Calculated properties

compound	space group	system	theory	remark	result
cesium platinum sulfide Cs$_2$Pt$_3$S$_4$	Fmmm	$\mathrm{Cl_{S}}$, substitution level 1/16	PBEsol	-	total spin magnetic moment of the cell 1 μB; maximum local spin moment 0.154 μB
intermetallic MnFe$_2$Ni	P$\bar{6}$m2	neutral $\mathrm{V_{Mn}}$, calculated in a cell of 36 atoms	N12	doubtful	total spin magnetic moment of the cell 74.68 μB
CaAl2O4	P21/m	Pb substituting for Al (site 1 of 2), 1 in 8	revTPSS	-	total spin magnetic moment of the cell 0.989 μB; maximum local spin moment 0.215 μB
chromium antimony triselenide	Pnma	$\mathrm{Hg_{Sb}}$, substitution level 1/8	LDA	-	total spin magnetic moment of the cell 23 μB; maximum local spin moment 3.316 μB
ordered LiCl$_{0.5}$Br$_{0.5}$	P$\bar{4}$m2	$\mathrm{S_{Br}}$, substitution level 1/8	PBEsol+SOC	-	total spin magnetic moment of the cell 0.997 μB; maximum local spin moment 0.455 μB; maximum absolute site-resolved orbital moment m$_{orb}$ 0.233 μB
sodium silver chloride NaAgCl$_6$	P$\bar{1}$	$\mathrm{S_{Cl}}$ (3-fold site), substitution level 1/24	r²SCAN+rVV10	-	total spin magnetic moment of the cell 1 μB; maximum local spin moment 0.627 μB
InGa$_2$TeSe$_2$	P3m1	$\mathrm{P_{Te}}$ (site 2 of 2), substitution level 1/8	HSE06+D3(BJ)	doubtful	total spin magnetic moment of the cell 1 μB
Ba7Sb4O	C2/m	neutral Sb vacancy (7-fold site), 36-atom cell	r2SCAN	-	total spin magnetic moment of the cell 1 μB; maximum local spin moment 0.051 μB